{"formula": "BaSrZrSnO6", "sg": "F-43m", "xc": "DFT-r2SCAN", "isotropic average of the electronic dielectric tensor": 4.12}
{"formula": "B-type Y2O3", "xc": "DFT-r2SCAN", "isotropic average of the electronic dielectric tensor": 4.00, "mean static relative permittivity ε_s": 20.3, "mean polar phonon frequency [meV]": 65, "mean phonon energy [meV]": 39, "measured": "Y2O3 (Ia-3): electronic permittivity = 3.72 (square of refractive index), static permittivity = 15 (gate dielectric)"}
{"formula": "Ba3Sc4O9", "sg": "R-3m", "xc": "DFT-r2SCAN", "isotropic average of the electronic dielectric tensor": 4.33}
{"formula": "AgZnGaTe3", "sg": "Cm", "xc": "r2SCAN+rVV10 and r2SCAN", "isotropic average of the electronic dielectric tensor": 9.46}